cubic BAs, As–H complex (As_{B}–H_{i}), charge -1, atom: As with 1 H at 1.58 Å and 4 As at 2.39 to 2.59 Å, part of the defect by r²SCAN ΔSCF (remark: such values missed their lab check; one k-point can split like atoms by about 0.3 eV) => As 3d binding energy shift with respect to the pristine bulk -1.10 eV, As 3d initial-state CLS vs. defect-free bulk -0.62 eV, final-state contribution to the As 3d core-level shift relative to the perfect crystal -0.48 eV
Al2O3-covered, arsenic-terminated In0.5Ga0.5As(001), As atom (bonded to 1 H at 1.52 Å, 1 Ga at 2.45 Å and 2 In at 2.60 to 2.61 Å; bonded to the added H; 9.4 Å into the In0.5Ga0.5As from the other interface) at As on Ga's site with added H (charge +1; 8.8 Å into the In0.5Ga0.5As from the interface) in a stack by r²SCAN ΔSCF on HSE06 geometries (remark: atoms' shifts narrowly missed their lab check; one small model of the interface; the alloy is an ordered stand-in) => As 3d binding energy shift with respect to the same atom without the defect 0.08 eV